{"formula": "triclinic C10H30N4NiO6", "sg": "P-1", "xc": "r²SCAN+rVV10", "C 2p electron count per atom (filled states)": 2.7, "centroid of the occupied C 2p PDOS (E_VBM = 0) [eV]": -6.28, "O 2p electron count per atom (filled states)": 4.8, "centroid of the occupied O 2p PDOS (E_VBM = 0) [eV]": -4.70}